DFT results

IrGa3 (P42/mnm), (111) surface, ending in half a plane of Ga over Ga by r2SCAN meta-GGA → tensile surface stress averaged over directions 2.4 N/m
(100)-oriented tetragonal titanium diantimonide surface (No. 140), Sb-terminated, with Ti beneath by r2SCAN meta-GGA → outer atoms move out from slab middle (Sb) 0.07 Å
tetragonal BaGe$_2$P$_2$ (No. 105), $\mathrm{V_{Ge}}$, site 4e, (x, y, z) = (0.17, 0.5, 0.62), μ limit with the lowest defect E$_{form}$ by r2SCAN with HSE06 band edges → formation energy with Fermi level at valence band top (charge +2) 0.77 eV, formation energy with Fermi level at valence band top (charge +1) 1.03 eV, formation energy with Fermi level at valence band top (charge 0) 1.39 eV, formation energy with Fermi level at valence band top (charge -2) 4.20 eV, formation energy with Fermi level at valence band top (charge -3) 5.54 eV, formation energy with Fermi level at valence band top (charge -4) 6.60 eV
(101)-oriented tetragonal DyCuSb$_2$ surface (No. 129), Sb-terminated, with CuSb beneath by r2SCAN meta-GGA → outer atoms move out from slab middle (Sb) -0.03 Å
chalcopyrite ZnSiSb$_2$, $\mathrm{V_{Sb}}$[0], Sb-rich by r2SCAN+rVV10 (remark: ends as Zn on Sb's site beside a vacancy of Zn) → formation energy 2.29 eV
tetragonal CsLiHgTe$_2$ (No. 119), $\mathrm{V_{Li}}$ by r2SCAN+rVV10 with HSE06 band edges (remark: further charges may be stable) → transition level above valence band (0/-1) 0.20 eV, transition level below conduction band (0/-1) 1.30 eV
(111)-oriented cubic YPt$_2$ surface (No. 227), terminated by a half layer of Pt, with Y beneath by r2SCAN meta-GGA → outer atoms move out from slab middle (Pt) -0.06 Å
orthorhombic GaTeCl (No. 58), $\mathrm{Te_{i}}$ by r2SCAN+rVV10 with HSE06 band edges (remark: further charges may be stable) → transition level above valence band (+4/+3) 0.06 eV, transition level below conduction band (+4/+3) 2.97 eV, transition level above valence band (+3/+2) 0.26 eV, transition level below conduction band (+3/+2) 2.77 eV, transition level above valence band (+2/+1) 0.74 eV, transition level below conduction band (+2/+1) 2.29 eV
Sn$_{0.25}$Zn$_{0.75}$O (No. 186), random alloy by r2SCAN meta-GGA (remark: The cell didn't keep the structure that is given, since its atoms moved up to 1.8 Å from their sites, so its values are those of a distorted form) → mean lengths of the given structures bonds (Zn–O) 2.01 Å, mean lengths of the given structures bonds (Sn–O) 2.43 Å
(101)-oriented orthorhombic PtP$_2$O$_6$ surface (No. 53), terminated by a half layer of O, with O and P beneath by r2SCAN meta-GGA → filled surface states above valence top 0.26 eV, empty surface states below conduction bottom 1.57 eV, tensile surface stress averaged over directions 1.4 N/m
rutile germanium(IV) oxide, O diffusing interstitially, path: the easiest by HSE06 on a learned potential's paths → migration barrier 0.33 eV
monoclinic YInI$_4$ (No. 12) by r2SCAN+rVV10 → layer electron affinity 3.86 eV, layer thickness between outermost nuclei 3.57 Å, layer spacing in the crystal 6.78 Å, shortest contact between layers 4.14 Å